DFT results

HSE06 ΔSCF on r2SCAN+rVV10 geometries predicts that an N atom (bonded to 2 C and Ti, and to Si of the surface) of intact adsorbed Ti(NMe2)4 on amorphous Si3N4 with 4.3 NH2 and 4.3 NH per nm² (coverage 0.86 per nm²) (remark: its lab check passed, but had no case like this; one small patch, and a learned potential made the glass; the surface is metastable, as it has a lower form; partly dissociated, with a bond stretched by over 18%; a bond of the surface opens) has a N 1s core-electron binding energy (CEBE) from the adsorbate-free substrate's vacuum level on a scale anchored to one measured line of 403.53 eV and a XPS chemical shift of N 1s from the substrate component of 2.46 eV.
PBEsol ΔSCF on r2SCAN+rVV10 geometries gives an N atom (in C3H10N, which has no bond to the surface; bonded to 2 H and 2 C; donating 2 H bonds to O) of reacted HNEtMe (turned into C3H10N (with H from the slab, with no bond to the surface)) on α-quartz SiO2(0001) with 9.7 geminal silanols per nm² (coverage 0.70 per nm²) (remark: its lab check passed, but had no case like this; other products may be lower) a N 1s core-electron binding energy (CEBE) from the adsorbate-free substrate's vacuum level on a scale anchored to one measured line of 406.69 eV.